When orthorhombic HfNiGe2Si2 in F222, No. 22 is calculated with DFT (PBEsol), the volume is 15.1 Å³ per atom.
When rhombohedral Ga2TeS in R-3m, No. 166 is calculated with r2SCAN meta-GGA, the density of states within about 0.2 eV of the Fermi level is 0.424 states/eV per atom and the mean Fermi velocity is 8.394 10⁵ m/s.
We ran r2SCAN meta-GGA on monoclinic ScLuAl2S6 in P21/c, No. 14 and found that its mean electron mass is 1.34 electron masses.
When orthorhombic AlB2N3 in Amm2, No. 38 is calculated with rev-vdW-DF2 (remark: doubtful), the hole mass (harmonic mean over directions) is 1.071 m_e.